* Pd-Ni-Zn-Cd compound PdNi2ZnCd2 (I4mm, No. 107): r2SCAN+rVV10 formation energy -0.15 eV per atom
* VRbOBr3Cl (P1, No. 1): HSE formation energy -1.55 eV per atom
* CsNa2BiBr6 (cesium sodium bismuth bromide) (R3, No. 146): r2SCAN+D3(BJ)-ATM formation energy -1.63 eV per atom
* AgLiB2Se4 (I-4, No. 82): MACE-MPA-0 (machine-learned potential) formation energy -0.31 eV per atom